Simulation summary

HSE06 on r2SCAN geometries predicts that an O atom (bonded to 2 In and 1 Ga; 3.88 Å from the defect) at an O vacancy holding one H (charge +1; as H on metal; the missing O was bonded to 1 Ga and 2 Zn; nearest metals Ga at 1.7 Å, Zn at 2.2 Å, Zn at 2.3 Å, Ga at 3.2 Å and Ga at 3.4 Å) in a-InGaZnO₄ (remark: such values missed their lab check; a learned potential made the glass) has a NQCC C_Q for ¹⁷O of -5.11 MHz.